Calculated properties

1. copper vanadium bromide (Cu2VBr5) (I4/m, no. 87): r²SCAN magnetization M 0.25 μB per atom